DFT results

LAK on r²SCAN geometries run on amorphous mixed oxide of indium, gallium and zinc in the atomic proportions 4:2:3, O atom (bonded to 1 In, 1 Ga and 2 Zn; 3.32 Å from the defect) at an O vacancy (charge +2; the missing O was bonded to 1 In, 1 Ga and 1 Zn; nearest metals Zn at 2.0 Å, Ga at 2.5 Å, In at 2.5 Å, Zn at 3.2 Å and Ga at 3.6 Å) (remark: such values missed their lab check; a learned potential made the glass) finished: C_Q (e²qQ/h) of ¹⁷O = 3.38 MHz
hybrid DFT (HSE06) run on S substitutional at the Zr site of freestanding single-layer 1T-ZrS₂ (remark: an unsure charge correction; such values missed their lab check) finished: ε(2+/0) − E_v = 0.28 eV, E_c − ε(2+/0) = 1.77 eV, charge-state transition energy E(+2/0) on the absolute vacuum scale = -6.83 eV
DFT (r2SCAN) run on amorphous oxide of In and Ga in the atomic ratio 3:1, 14 non-hydroxyl O atoms (those within 4 Å of the defect) at interstitial H (charge -1; as a hydroxyl; nearest metals In at 2.6 Å, Ga at 2.6 Å, In at 2.8 Å, In at 2.8 Å and In at 3.1 Å) (remark: not checked against measurements; a learned potential made the glass; it may ionize in a larger cell; metals trap two of the electrons, and in HSE06 such forms are almost never as stable as charge +1; includes a lasting rearrangement of the glass; without the cell's charged background, about 0.2 eV higher per unit of positive charge) finished: mean O 1s ΔBE (initial state, same atoms, defective minus defect-free) = 0.12 eV
DFT (r2SCAN) run on O vacancy in amorphous In–Ga–Zn–O with a cation ratio In:Ga:Zn of 1:3:2, 168-atom supercell, sample 5 (remark: a learned potential made the glass; not checked against measurements) finished: mean relative energy of all O-site configurations, each locally relaxed only, vs. the lowest-energy structure found, charge +2 = 1.76 eV, σ_E over all O sites (q = +2, each only locally relaxed) = 0.82 eV
ωB97M-V//ωB97X-D3(BJ) run on gaseous SiF(OH)2, name: fluorodihydroxosilicon finished: contribution of silicon 3s atomic orbitals to the molecular orbital holding the excess electron in the relaxed anion = 36 %, contribution of silicon 3p atomic orbitals to the molecular orbital holding the excess electron in the relaxed anion = 34 %, contribution of oxygen 2p atomic orbitals to the molecular orbital holding the excess electron in the relaxed anion = 11 %, contribution of hydrogen 1s atomic orbitals to the molecular orbital holding the excess electron in the relaxed anion = 6 %, contribution of fluorine 2p atomic orbitals to the molecular orbital holding the excess electron in the relaxed anion = 5 %, portion of the geometry-optimised anion's extra-electron orbital falling outside the shells occupied in the free atoms = 5 %
ωB97M-V//ωB97X-D3(BJ) run on the gas-phase dissociation FeCpH(CO)⁺ (rearranged) → FeH(CO) + Cp⁺ (remark: not checked against measurements) finished: dissociation energy D_0 = 4.55 eV
ωB97M-V//PBE0-D3(BJ) run on gas-phase reaction TiCl3(OEt) → TiCl3 + OEt (remark: not checked against measurements; unsure, as CCSD(T) disagrees) finished: BDE_298 = 370.4 kJ/mol, ΔG_r at 298 K and 1 bar = 318 kJ/mol, ΔG_r at 500 K and 1 bar = 280 kJ/mol, ΔG_r at 700 K and 1 bar = 242 kJ/mol
a collision-limit estimate on r²SCAN-D4//PBE0-D3(BJ) run on gas-phase reaction Mg(hfac)2 → Mg(hfac) + hfac, hfac: hexafluoroacetylacetonato (remark: not checked against measurements) finished: upper-limit estimate of log10(k_∞ / s⁻¹) at T = 200 °C = -38.1, upper-limit estimate of log10(k_∞ / s⁻¹) at T = 300 °C = -27.6, upper-limit estimate of log10(k_∞ / s⁻¹) at T = 400 °C = -20.2
optB88-vdW//rev-vdW-DF2 run on SiCl_ads + H_ads → HCl_ads + Si_ads on silicon-terminated IrSi(011) (lattice constants b < a < c) (remark: the same calculation in rev-vdW-DF2 missed its lab check) finished: E_a relative to separately adsorbed reactants = 1.49 eV
DD-r²SCAN run on alpha-quartz SiO2 (P3221), interstitial Au, net spin 0 μB at charge +1 and 1 μB at charge 0 (remark: one charge is never the lowest (negative U); from an extrapolated curve; such barriers missed their lab check, and real ones can be far lower) finished: classical electron capture barrier at charge +1 from the configuration coordinate diagram = 0.38 eV
r²SCAN+rVV10 run on single Al atom on freestanding 1T-ZrS₂ monolayer with one S vacancy in the top S layer, adsorption site on approach from below (remark: this method missed its lab check) finished: h above the central plane of the sheet = -3.01 Å
RPBE//rev-vdW-DF2 run on the reaction cyclo[C(CH2CH2)CH(O)CHCHCHCH]* → cyclo[C(CH2CH)CH(O)CHCHCHCH]* + H* on Ru(10-11) (remark: not checked against measurements) finished: Δ_rE for separately adsorbed species = -0.28 eV
RPBE//rev-vdW-DF2 run on WO(CH₃)Cl₃(ads) → WOCl₃(ads) + CH₃(ads) on W(110) (remark: no saddle, as the path falls straight to the products; further bonds break past the saddle) finished: proposed-path barrier height above the adsorbed initial state = 0.10 eV
DFT (PBEsol) run on diffusion of the interstitial H along the Σ5 (210)[001] symmetric tilt grain boundary in L12 Al3Sc (remark: not checked against measurements) finished: activation energy for migration along [001] = 0.43 eV, activation energy for migration along [12̄0] = 0.54 eV, lowest-direction migration energy relative to bulk = 0.23 eV, migration barrier in the easiest direction minus the bulk's, plus the segregation energy = -0.22 eV
DFT (r2SCAN) run on HfO₂ with the monoclinic P21/c crystal structure, lattice-matched to the polar phase's (101) plane under -1% biaxial strain, in its own preferred orientation by energy (remark: not checked against measurements; the monoclinic phase is strongly distorted) finished: shortest axis of the pseudocubic unit cell = 4.980 Å, intermediate pseudocubic lattice constant = 5.168 Å, longest cell edge in the pseudocubic setting = 5.510 Å
CCSD(T)//ωB97X-D3(BJ) run on gas-phase dissociative electron attachment e⁻ + MoCl2(NCMe) → MoCl2⁻ + MeCN, NCMe: acetonitrile (remark: not checked against measurements; some of this molecule's thresholds have a large triples correction) finished: thermochemical onset at 0 K = -0.72 eV
DFT (r2SCAN) run on amorphous InGaZnO4, O atom (bonded to 1 Ga and 2 Zn; 2.72 Å from the defect) at an O vacancy (charge 0; the missing O was bonded to 1 In, 1 Ga and 2 Zn; nearest metals Ga at 1.7 Å, Zn at 1.8 Å, Zn at 2.3 Å, In at 2.4 Å and Zn at 3.2 Å) (remark: such values missed their lab check; a learned potential made the glass) finished: C_Q (e²qQ/h) of ¹⁷O = -4.83 MHz, electric field gradient asymmetry parameter = 0.84
scalar-relativistic Hartree-Fock run on an isolated pair of neutral As and Os atoms, lowest electronic state found, head-on collision, by centre-of-mass energy (remark: not checked against measurements; lacks spin-orbit coupling, which matters here) finished: distance of closest approach at 3 eV = 1.857 Å, distance of closest approach at 10 eV = 1.643 Å, distance of closest approach at 30 eV = 1.420 Å, distance of closest approach at 100 eV = 1.152 Å, distance of closest approach at 300 eV = 0.909 Å
r²SCAN on HSE06 geometries run on corundum (Al₂O₃), Vac(Al), charge -1, spin 1, about C1 symmetry, nucleus: Al with 6 O at 1.84 to 1.99 Å, 1.87 Å from the atom with the most spin, mean of 2 alike (remark: the isotropic part lacks core polarization) finished: isotropic hyperfine parameter a for ²⁷Al = -9.50 MHz, axial part b of the aluminum-27 hyperfine interaction (A∥ = A_iso + 2b) = 0.51 MHz
r²SCAN-D4//ωB97X-D3(BJ) run on gas-phase dissociative electron attachment e⁻ + Al(vinyl)Cl2 → Al(vinyl)Cl⁻ + Cl (remark: not checked against measurements) finished: thermochemical onset at 0 K = 3.58 eV
rev-vdW-DF2 run on *AlH → *Al + *H on the mixed Al/Rh-terminated RhAl(110) surface (remark: this method puts whole depositions too far uphill) finished: Δ_rE for separately adsorbed species = -0.04 eV
ωB97M-V/SMD//B3LYP-D4 run on aqueous-phase Si–C scission by F⁻ in the Si(OH)₃-CH₂SiH₃ cluster model of SiC or SiCO, 3 additional explicit H₂O, etchant at 1 mol L⁻¹, associative reaction path (remark: this method missed its lab check) finished: ΔG_RC relative to isolated reactants (T = 25 °C) = 14.3 kJ/mol, ΔG(INT) vs. separated reactants (adduct, 25 °C) = 43.0 kJ/mol, ΔG(isolated reactants → transition state 2) for Si–C cleavage accompanied by H transfer at 25 °C = 136.3 kJ/mol, free energy of the product complex with respect to the isolated reactants at 25 °C = -52.5 kJ/mol
DFT (r2SCAN) run on wurtzite BeO (P6₃mc), Mgᵢ (remark: may be far off, from a poor partition) finished: Bader charge on Mg for defect charge state q = +2 = 1.72 e
ωB97X-D3(BJ) run on reactant complex of the gas-phase oxidative addition Pt(acac)2 + HCl → PtH(acac)2Cl, singlet; acac: acetylacetonate finished: Cl–H distance (bond broken in the reaction) = 1.30 Å, Mayer bond order of the reaction's scissile Cl–H bond = 0.93, distance between the Pt and Cl atoms that become bonded in the reaction = 4.53 Å, Mayer bond order of the Pt–Cl bond formed in the reaction = 0.00, distance between the Pt and H atoms that become bonded in the reaction = 3.27 Å, Mayer bond order of the Pt–H bond formed in the reaction = 0.00